DFT results

PET-OMat-S (machine-learned potential) gives Co₂AlSn (Cmcm, No. 63) an energy relative to the P4/mmm order with 67% unlike pairs of -17.17 meV/atom.
HSE06 predicts that RuPtAl₂ (Fmm2, No. 42) (remark: doubtful: it includes the strain energy of another functional's geometry) has an energy relative to the P4/mmm order with 67% unlike pairs of 33.11 meV/atom.